Calculated properties

Zr4GeSi in P4/mcc; r²SCAN; volume: 19.7 Å³ per atom
BaRh0.75Ir0.25In2 in Cmcm, random solid solution; r²SCAN; volume: 26.2 Å³ per atom